| compound | space group | system | functional | remark | result |
|---|---|---|---|---|---|
| WSn3S6Te2 | P3m1 | on the lattice of WMo3S6Te2 | MS0 | doubtful | average DOS within approximately ±0.4 eV of the Fermi level 0.285 states/eV per atom |
| La3CuNi | Cmcm | - | HSE12s | - | average DOS within approximately ±0.4 eV of the Fermi level 0.947 states/eV per atom |
| FeCo3Al2 | P4/mmm | - | BLYP | - | average DOS within approximately ±0.4 eV of the Fermi level 0.529 states/eV per atom; spin polarization near EF -16.82 %; largest on-site spin moment 2.758 Bohr magnetons |
| La6InAgZn4 | I4/mmm | - | r2SCAN+SOC | - | average DOS within approximately ±0.4 eV of the Fermi level 0.909 states/eV per atom |
| In4N3Sb | Pmm2 | - | DFT-LDA | - | average DOS within approximately ±0.4 eV of the Fermi level 0.175 states/eV per atom |
| SrAg3Al2 | P6/mmm | - | SCAN+rVV10 | doubtful | average DOS within approximately ±0.4 eV of the Fermi level 0.432 states/eV per atom |
| VMoSi2Ge2 | Cm | - | HSE12 | - | average DOS within approximately ±0.4 eV of the Fermi level 0.265 states/eV per atom; VMoSi4–VMoGe4 mixing energy (C2/m endmembers as reference) 26.99 meV per atom |
| Zr2TaRh | Cmmm | - | r2SCAN meta-GGA | - | average DOS within approximately ±0.4 eV of the Fermi level 0.828 states/eV per atom |